With r²SCAN+rVV10, we obtain for SiH2(NEt2)2 adsorbed on Si0.5Ge0.5(100)-(2×1), with one Cl on each dimer atom (molecular adsorption, coverage 0.41 nm⁻²) (remark: one random arrangement of the alloy) a deformation energy of the surface of 0.00 eV, a deformation energy of the adsorbate of 0.01 eV, an interaction energy of the deformed adsorbate and surface of -0.52 eV and a nonlocal dispersion term of the adsorption energy of -0.39 eV.
Calculations on atomic N adsorbed on a free sheet of graphene (coverage 0.77 per nm²) with r²SCAN+rVV10 yield a deformation energy of the surface of 1.02 eV, an interaction energy of the deformed adsorbate and surface of -1.43 eV, a nonlocal dispersion term of the adsorption energy of -0.08 eV, a zero-point energy change on adsorption of 0.10 eV and a highest harmonic wavenumber of the adsorbate of 1258 cm-1.
With r²SCAN+rVV10, we obtain for SiHMe(OEt)2 adsorbed on α-cristobalite SiO2(101) with 4.9 single silanols per nm² (molecular adsorption, coverage 0.61 nm⁻²) a deformation energy of the surface of 0.19 eV, a deformation energy of the adsorbate of 0.04 eV, an interaction energy of the deformed adsorbate and surface of -1.28 eV and a nonlocal dispersion term of the adsorption energy of -0.38 eV.
With r²SCAN+rVV10, we obtain for SiH3(NiPr2) adsorbed on Si(100)-(2×1), with one H on each dimer atom (coverage 0.85 per nm², intact) a deformation energy of the surface of 0.01 eV, a deformation energy of the adsorbate of 0.00 eV, an interaction energy of the deformed adsorbate and surface of -0.44 eV and a nonlocal dispersion term of the adsorption energy of -0.35 eV.
Calculations on AsH3 adsorbed on fluorinated monoclinic ZrO2(-111), with 18.0 F per nm² (coverage 0.75 per nm², intact) with r²SCAN+rVV10 (remark: the surface is metastable, as it has a lower form; a bond of the surface opens) yield a deformation energy of the surface of 0.32 eV, a deformation energy of the adsorbate of 0.07 eV, an interaction energy of the deformed adsorbate and surface of -0.90 eV, a nonlocal dispersion term of the adsorption energy of -0.22 eV, a zero-point energy change on adsorption of 0.07 eV and a highest harmonic wavenumber of the adsorbate of 2284 cm-1.
With r²SCAN+rVV10, we obtain for NH on the bare copper (111) surface (molecular adsorption, coverage 1.14 nm⁻²) a deformation energy of the surface of 0.15 eV, a deformation energy of the adsorbate of 0.02 eV, an interaction energy of the deformed adsorbate and surface of -4.01 eV, a nonlocal dispersion term of the adsorption energy of -0.13 eV, a zero-point energy change on adsorption of 0.18 eV and a highest harmonic wavenumber of the adsorbate of 3507 cm-1.
Calculations on HF on mixed F/NH-terminated β-Si3N4(0001), 6.0 F and 6.0 NH per nm² (molecular adsorption, coverage 0.67 nm⁻²) with r²SCAN+rVV10 yield a deformation energy of the surface of 0.06 eV, a deformation energy of the adsorbate of 0.01 eV, an interaction energy of the deformed adsorbate and surface of -0.46 eV, a nonlocal dispersion term of the adsorption energy of -0.09 eV, a zero-point energy change on adsorption of 0.07 eV and a highest harmonic wavenumber of the adsorbate of 3759 cm-1.
With r²SCAN+rVV10, we obtain for MeSH adsorbed on bare θ-TaN(0001), ending in Ta (molecular adsorption, coverage 1.12 nm⁻²) (remark: the surface is metastable, as it has a lower form; at best metastable, as a reacted form is lower in r2SCAN+rVV10) a deformation energy of the surface of 0.06 eV, a deformation energy of the adsorbate of 0.04 eV, an interaction energy of the deformed adsorbate and surface of -2.42 eV, a nonlocal dispersion term of the adsorption energy of -0.33 eV, a zero-point energy change on adsorption of 0.05 eV and a highest harmonic wavenumber of the adsorbate of 3143 cm-1.